Simulation summary

[r²SCAN] intergranular diffusion of phosphorus along the Σ5(210)[001] symmetrical tilt boundary of bcc molybdenum (remark: this method missed its lab check): ΔE_sub of P relative to the most stable P state there = 0.00 eV, excess energy of the P_Mo–V_Mo defect complex over the most favorable P state there = 1.43 eV